surface reaction CH₃CH₂OH_ads → CH₃CHOH_ads + H_ads on Mo(110) with 5.3 × 10¹⁴ cm⁻² of preadsorbed Br, surface cell area 1.12 nm² | rev-vdW-DF2 (remark: this method missed its lab check on clean surfaces' barriers; the barrier may be too high, as the path starts above the reactants' lowest state; the layer rearranges into a higher form than its reference, and a lower one may exist; any barrier to entering the layer is left out) | apparent activation barrier, referenced to the gas-phase reactant: 0.15 eV
hydroxylated (101) surface of α-cristobalite SiO₂, 4.9 OH nm⁻², all single silanols, reaction O-Zr(C5H5)(NMe2)2* + O3 → O-Zr(NMe2)2(C5H5O3)* (oxidant's insertion; following O-H* + ZrCp(NMe2)3 → O-Zr(C5H5)(NMe2)2* + HNMe2; the grafted Zr is bonded to one O of the surface), 1.63 nm² surface cell | transition-state theory on rev-vdW-DF2//r2SCAN+rVV10 (remark: not checked against measurements; an electron probably moves on adsorption; one determinant describes ozone poorly; the surface has already gained unpaired spins) | log10 k_ads→TS (k in s⁻¹) at 100 °C: 5.0 | log10 k_ads→TS (k in s⁻¹) at 200 °C: 6.4 | log10 k_ads→TS (k in s⁻¹) at 300 °C: 7.3 | log10 k_ads→TS (k in s⁻¹) at 400 °C: 7.9
a-InGaZnO₄ (cooling rate 3 K/ps), O atom (bonded to 3 In and 1 Ga; 2.53 Å from the defect) at an O vacancy holding one H (charge -1; as H on metal; the missing O was bonded to 2 In and 1 Zn; nearest metals In at 1.8 Å, In at 1.8 Å, Zn at 2.0 Å, Ga at 3.0 Å and Ga at 3.4 Å) | HSE06 on r2SCAN geometries (remark: such values missed their lab check; a learned potential made the glass; metals trap two of the electrons, and in HSE06 such forms are almost never as stable as charge +1) | ¹⁷O QCC (C_Q): -3.19 MHz
free-standing HfO₂ slab (parent phase: monoclinic P21/c, orientation: (110), cation layers: 8), 1-by-2 cell, both faces clean | r2SCAN on r2SCAN+rVV10 geometries (remark: not checked against measurements) | surface formation energy (mean of both faces): 1.7 J/m^2 | relative energy ΔE referenced to monoclinic P21/c bulk: 490.9 meV per cation | absolute value of the vacuum-level discontinuity across the film: 0.00 eV
Si-I, substitutional germanium next to substitutional zinc, charge -1, spin 1/2, about Cs symmetry, nucleus: Si with 4 Si at 2.35 to 2.36 Å, 5.95 Å from the atom with the most spin, mean of 2 alike | r2SCAN on HSE06 geometries (remark: sensitive to the k-mesh; the isotropic part lacks core polarization) | isotropic hyperfine interaction with the ²⁹Si nucleus: -15.1 MHz | b(²⁹Si) (A∥ = a + 2b): -4.05 MHz
the reaction BHOH* → BH* + OH* on Ru(0001) | optB88-vdW//rev-vdW-DF2 (remark: the same calculation in rev-vdW-DF2 missed its lab check; a bond is so stretched that an adsorbate may be little more than its pieces) | transition-state energy relative to the adsorbed reactant: 1.69 eV